Computed values

Formula & System & Functional & Remark & Zn 2p binding energy relative to the average for zinc in the defect-free film [eV] \\
\hline
amorphous In-Ga-Zn-O (In:Ga:Zn = 2:1:1) & Zn atom (neighbours O at 1.90, 1.91, 1.92 and 2.11 Å; nearest metal Zn at 2.89 Å), quenched, defect-free, sample ID 7 & HSE06 ΔSCF on r²SCAN geometries & not checked against measurements; a learned potential made the glass & -0.20 \\